Q: What does GGA-PBEsol give for Ca5Ir3S4O8 (No. 38) (remark: doubtful)?
A: The atomic volume is 14.7 Å³/atom.